Simulation summary

[r2SCAN+rVV10] O/H:Ge(100)-(2×1) (one H on every dimer atom, 6.3 O nm⁻²), periodic surface cell, 1.28 nm² in area (remark: a rebuilt layer, which a real surface needn't reach; this method missed its lab check on level shifts): vacuum level offset between the modified and unmodified surfaces (modified minus unmodified), referenced to the bulk-like region of the slab = 0.71 eV
[r2SCAN+rVV10] antipolar o-ZrO2 (001) film (Pbca, freestanding, 6 cation layers thick), Miller indices referred to a 10.1 × 5.3 × 5.1 Å cell, NH substituted for O, 2 per 53 Å² surface cell on each side (remark: not checked against measurements; sensitive to the arrangement of H): abs. face-to-face vacuum-level offset = 0.00 eV
[r²SCAN] trinickel silicide (Ni3Si) [#221], L1_2 phase, under uniaxial tensile stress along [111] (remark: past the first instability in r2SCAN): minimum eigenvalue of the acoustic tensor at 10% tensile strain = 34.1 GPa, minimum eigenvalue of the acoustic tensor at 17.5% tensile strain = 4.0 GPa
[HSE06 ΔSCF on r2SCAN+rVV10 geometries] α-cristobalite SiO2(101) with 4.9 single silanols per nm², O atom (in C2H7NOSb; bonded to H and Sb; accepting an H bond from O) of the adsorbed product of the step O-Sb(NMe2)2* + H2O → O-Sb(NMe2)(OH)* + HNMe2 (earlier: Sb(NMe2)3 binds at O-H and loses NMe2 as HNMe2), coverage 0.61 per nm² (remark: its lab check passed, but had no case like this; the product may have lower forms; less sure, as electrons probably drifted into a level that the hole pulls down): O 1s binding energy (referenced to the vacuum level of the adsorbate-free surface, calibrated to one measured line) = 538.12 eV, O 1s CLS relative to the substrate component = 0.17 eV
[RPBE on rescaled rev-vdW-DF2 geometries] C diffusion into the Sc-terminated ScSi(010) surface, axes c < a < b, 1.7 C atoms/nm², from its most stable site up to 2.15 Å deep to that 2.15 to 4.3 Å deep (remark: not checked against measurements; a host atom moved far off its site): zero-point-exclusive overall barrier height = 1.51 eV
[r2SCAN+rVV10] Ir(111) (clean), band of the Hf-N stretch of N bonded to two C, Hf and Ir (mixed with the skeletal bend at N bonded to two C, Hf and Ir; one mode per cell) at the reacting site after the step Hf(NMe2)4 → Hf(NMe2)3* + NMe2*, computational cell 1.0 nm² in area (remark: not checked against measurements; the product may have lower forms): infrared band strength per cell for out-of-plane polarisation = 1.0 km/mol
[r²SCAN] a-GaZnO (Ga:Zn = 1:1), Zn atom (bonded to 4 O; 3.79 Å from the defect) at an O vacancy holding one H (charge +1; as H on metal; the missing O was bonded to 1 Ga and 3 Zn; nearest metals Zn at 1.7 Å, Zn at 2.0 Å, Ga at 2.1 Å, Zn at 2.9 Å and Ga at 3.4 Å) (remark: such values missed their lab check; a learned potential made the glass): C_Q(⁶⁷Zn) = -22.5 MHz, EFG asymmetry parameter η = 0.84
[r2SCAN+rVV10] uncovered Co(0001) surface, reaction WF4* → WF3* + F* (further dissociation; following WF6 → WF5* + F* and then WF5* → WF4* + F*; the grafted W is bonded to five Co of the surface), slab model with a 0.84 nm² lateral cell (remark: not checked against measurements; a higher saddle may lie on the way): activation energy Ea = 1.55 eV, backward reaction barrier = 0.22 eV
[r²SCAN] MgZn7Se8 [F-43m], Pd on Zn's site, an ordered alloy, on the 4b site with 4 Se neighbours at a mean 2.47 Å: distance between Pd and its nearest neighbor Se in the 0 charge state = 2.53 Å, off-center distance of the Pd dopant, charge state 0 = 0.08 Å, distance between Pd and its nearest neighbor Se in the -1 charge state = 2.51 Å, off-center distance of the Pd dopant, charge state -1 = 0.04 Å
[r²SCAN] amorphous In-Ga-Zn oxide (In:Ga:Zn = 1:4:1), O atom (bonded to 1 In, 2 Ga and 1 Zn; 2.37 Å from the defect) at interstitial H (charge -1; as a hydroxyl; nearest metals Ga at 2.3 Å, Ga at 2.5 Å, Ga at 2.5 Å, Ga at 2.6 Å and Ga at 2.7 Å) (remark: such values missed their lab check; a learned potential made the glass; it may ionize in a larger cell; metals trap two of the electrons, and in HSE06 such forms are almost never as stable as charge +1): C_Q(¹⁷O) = 3.32 MHz, EFG asymmetry parameter η = 0.78
[RPBE] diffusion of the Si vacancy along the coincidence interface of C54 TiSi2(001) with N-terminated wurtzite AlN(000-1), matched at 4:9 surface cells, rotated by 0.1°, AlN strained by 2.5% and 1.9%, with a the shortest axis and c the longest (remark: the same calculation in r2SCAN missed its lab check; an idealized interface): migration activation energy Ea,m parallel to [110] = 1.22 eV, in-plane migration barrier perpendicular to [110] = 1.22 eV, lowest activation energy for migration along the boundary minus that in the bulk = 0.81 eV, migration barrier in the easiest direction minus the bulk's, plus the segregation energy = -1.05 eV
[r2SCAN on r2SCAN+rVV10 geometries] Ru(0001)-(2×2) with 0.25 ML of O in hcp sites, surface Ru atom (bonded to 9 Ru, and to Cl of the adsorbate; 1.2 Å below the adsorbate-free surface's top heavy atom; one of 2 alike) beside intact adsorbed NbCl5, surface concentration Γ = 0.99 nm⁻²: ground-state q_Bader(Ru) = 0.11 e, Bader charge of Ru with the core hole (hole charge included) = -0.19 e